Computed values

Crystal & Symmetry & System & Theory & d$_{min}$(Y–C), q = +1 [angstrom] & Δr(Y) from the lattice site, q = +1 [angstrom] & d$_{min}$(Y–Si), q = 0 [angstrom] & Δr(Y) from the lattice site, q = 0 [angstrom] \\
\hline
3C-SiC & F$\bar{4}$3m & Y replacing C & HSE06 & 2.45 & 0.90 & 2.45 & 0.96 \\